{"formula": "Y3RhSi2 (100)", "sg": "Pnma", "case": "Si termination above Y", "xc": "r²SCAN", "average surface stress (fxx + fyy)/2 (positive in tension) [N/m]": 0.8}